Simulation summary

Sn(NMe2)4 adsorbed on bare rutile SnO2(110), coverage 0.78 per nm², intact by r²SCAN+rVV10 -> shortest bond from adsorbate N to surface Sn 2.35 Å, largest change in Sn-N bond length on adsorption 0.122 Å, largest change in C-N bond length on adsorption 0.044 Å, largest change in C-H bond length on adsorption -0.011 Å